| Crystal | Space group | System | Theory | Result |
|---|---|---|---|---|
| NiAs-type AlAs | P63/mmc | - | PET-MAD-S 1.6 (machine-learned potential) | lowest zone-center optical phonon frequency (negative if imaginary) 156.6 1/cm |
| Cd$_6$SSe$_2$Te$_3$ | Pm | - | r²SCAN | lowest zone-center optical phonon frequency (negative if imaginary) 27.36 1/cm |
| B$_7$NSb$_6$ | R3 | - | PET-OMat-S+D3(BJ) (machine-learned potential) | lowest zone-center optical phonon frequency (negative if imaginary) 127.3 1/cm |
| La4S2TeSeH4 | C2/m | +2.4% biaxial strain in the (001) plane | r²SCAN | lowest zone-center optical phonon frequency (negative if imaginary) 78.19 1/cm; average high-frequency dielectric constant 7.207; directionally averaged long-wavelength refractive index 2.685 |